Calculated properties

formula & case & functional & remark & result \\
\hline
α-cristobalite SiO2(101) surface with 4.9 single silanol groups per nm² & C atom (in a molecule with no bond to the surface; bonded to 3 H and N; one of 2 alike) of intact adsorbed SiMe3(NMe2), coverage 0.61 per nm² & r2SCAN+rVV10 & - & minimum C–H bond length 1.09 Å; distance from C to its farthest bonded H neighbor 1.10 Å; bonded C–N distance 1.47 Å; height above the topmost non-hydrogen atom of the adsorbate-free surface 1.7 Å \\
clean (100) surface of silicon with p(2×2) ordering of buckled dimers & C atom (bonded to 3 H and Pt; C-Pt 2.03 Å; one of 2 alike) of intact adsorbed Pt(MeCp)Me3, coverage 0.85 per nm² & r2SCAN+rVV10 & partly dissociated, with a bond stretched by over 18%; at best metastable, as a reacted form is lower & minimum C–H bond length 1.09 Å; distance from C to its farthest bonded H neighbor 1.10 Å; height above the topmost non-hydrogen atom of the adsorbate-free surface 2.3 Å \\